Simulation summary

At the r2SCAN level, ZnMn$_{3}$Cr$_{8}$S$_{16}$ [R3m, no. 160] shows a bulk over shear modulus of 2.28, a longitudinal sound speed of 6.14 km/s, a transverse sound speed of 3.23 km/s, a mean sound speed of 3.61 km/s, a Debye temperature of 408 K and a minimum lattice thermal conductivity of 1.0 W/(m K).
According to r2SCAN, Ti$_{3}$Au$_{4}$Sn$_{4}$ [I$\bar{4}$2m, no. 121] has a gap slope with pressure of 6.8 meV/GPa, a theoretical gap slope with log volume of -0.72 eV, a theoretical least direct gap slope with log volume of -1.05 eV and a hydrostatic bulk modulus of 106 GPa.